DFT results

crystal & method & μ$_{tot}$ [D] \\
\hline
gaseous Re(CH3N(CH3)NH)Cl4 & ωB97X-D3(BJ) & 6.57 \\
gaseous MoO(OOH)F3 & ωB97X-D3(BJ) & 2.25 \\